1. 4H-SiC, pair made of Mg at the Si position and B at the C position (MgSi–BC), 4H polytype, charge -2, spin 1/2, on the quasi-cubic site of C and the quasi-cubic site of Si, about C3v symmetry, nucleus: Si with 4 C at 1.89 to 1.91 Å, 2.89 Å from the atom with the most spin: r2SCAN on HSE06 geometries (remark: the isotropic part lacks core polarization) isotropic hyperfine constant a(²⁹Si) -21.5 MHz, ²⁹Si dipolar hyperfine coupling T (A∥ = a_iso + 2T) -0.06 MHz